Q: What does r²SCAN ΔSCF on r²SCAN+rVV10 geometries give for a surface Co atom (bonded to H and 9 Co; level with the adsorbate-free surface's top heavy atom; one of 3 alike) beside reacted EtSH (split into C2H5S (on Co) and H (on Co)) on clean (0001) surface of cobalt (adsorbed at an areal density of 1.19/nm²) (remark: its lab check passed, but had no case like this; other products may be lower; about the mean of a spin-split line)?
A: The XPS chemical shift of Co 2p3/2 from the substrate component is -0.10 eV, the Co 2p3/2 initial-state shift vs. the substrate line is -0.10 eV and the final-state component of the Co 2p3/2 CLS (referenced to the substrate line) is 0.00 eV.

Q: What does RPBE ΔSCF on r²SCAN+rVV10 geometries give for a surface Co atom (bonded to 7 Si, and to Si of the adsorbate; 0.5 Å below the adsorbate-free surface's top heavy atom) beside reacted SiH3Cl (split into SiH3 (on Co and Si) and Cl (on Co and Si)) on CoSi2(111) (bare, Si-Co-Si termination) (adsorbed at an areal density of 0.91/nm²) (remark: its lab check passed, but had no case like this; other products may be lower)?
A: The XPS chemical shift of Co 2p3/2 from the substrate component is 0.28 eV.